## thallium mercury bromide (Tl2HgBr4) [C2/m, No. 12], (001) surface plane, 7.4 Å thick film
DFT-LDA results
ionization potential (IP): 5.86 eV

## Cs2BrClF2 [I4mm, No. 107], neutral Cl antisite on the Br site, 30-atom supercell, referenced to the pure elements
r2SCAN meta-GGA results
E_f: 0.12 eV

## CsCl-type RhIn [Pm-3m], Sb substituting for In, 1 in 16
PBEsol+DMFT results
largest long-lived d-shell local moment in the paramagnetic state: 0.111 Bohr magnetons
highest instantaneous on-site magnetic moment of the d electrons: 1.141 Bohr magnetons

## barium zinc oxide [Pna2_1, No. 33], (100) surface plane, 9.5 Å thick film
HSE06 hybrid DFT results
average nearest-neighbor distance: 2.056 Å
slab thickness between the outermost nuclei: 8.453 Å
minimum distance between any two atoms: 1.883 Å